Calculated properties

[optB88-vdW] TaWMo2Si8 in Pmmm: ΔEf = -0.22 eV atom⁻¹
[PET-MAD-S 1.6 (machine-learned potential)] Ba2SrPt3Sb3 in R32: ΔEf = -1.09 eV atom⁻¹